formula; symmetry; method; formation energy [eV/atom]
CrRePt6; P4/mmm; LDA; -0.1
MgSbSe3; R-3; rev-vdW-DF2; -0.5
TaZnAl2; #123; MS2; -0.2
SnSHCl; #160; HSE06+D3(BJ); 0.0